| crystal | space group | theory | bulk modulus [GPa] | measured |
|---|---|---|---|---|
| GdZrF7 (gadolinium zirconium fluoride) | P2_1 | r²SCAN+rVV10 | 30 | - |
| Ti8Nb intermetallic | I4/mmm | DFT-r2SCAN | 118 | - |
| Mg5Se4S | Immm | r²SCAN+rVV10 | 70 | - |
| MgTeO4 | P21/c | DFT-r2SCAN | 148 | - |
| Co5B16 (cobalt boride) | Pmma | DFT-r2SCAN | 275 | - |
| Sr2NiRh2 intermetallic | Cmce | DFT-r2SCAN | 69 | - |
| magnesium monoxide | Fm-3m | r²SCAN+rVV10 | 170 | bulk modulus = 163 GPa (periclase) |
| Hf2TiN3 | P63/mmc | DFT-r2SCAN | 268 | - |
| Fe6Ga intermetallic | R-3m | DFT-r2SCAN | 171 | - |
| FeCo3Al2 | P-3m1 | DFT-r2SCAN | 194 | - |
| TiAuAl | P63/mmc | DFT-r2SCAN | 137 | - |
| UZr3Tc4 intermetallic | Pmmm | DFT-r2SCAN | 181 | - |
| AgBi5Nb4O18 (silver bismuth niobium oxide) | Cm | r²SCAN+rVV10 | 78 | - |
| Ba2AlH7 (barium aluminum hydride) | C2/c | r²SCAN+rVV10 | 36 | - |
| pyrite-type palladium dinitride | - | DFT-r2SCAN | 70 | - |
| half-Heusler CePtBi | - | DFT-r2SCAN | 87 | - |
| half-Heusler LiMgSb | - | r²SCAN+rVV10 | 39 | - |
| MnFeGa2 intermetallic | P4/mmm | DFT-r2SCAN | 122 | - |
| Ta2Fe3Ga intermetallic | P6_3/mmc | DFT-r2SCAN | 188 | - |
| magnesium tetraboride | Pnma | DFT-PBEsol | 162 | - |
| LaAl5 intermetallic | P6/mmm | DFT-r2SCAN | 77 | - |
| scandium sesquioxide | R-3c | DFT-r2SCAN | 189 | Sc2O3 (Ia-3): bulk modulus = 154 GPa |
| Heusler Cu2HfAl | - | DFT-r2SCAN | 149 | - |
| SrZn2O3 (strontium zinc oxide) | Immm | r²SCAN+rVV10 | 138 | - |